First-principles data

Formula & Space group & Functional & Remark & Energy of mixing from CaZn2Si2 and CaZn2Ge2 in the I4/mmm structure [meV/atom] \\
\hline
CaZn2SiGe & Cmcm & HSE06 & doubtful: the cell and its end members may not have kept one structure & 1.858 \\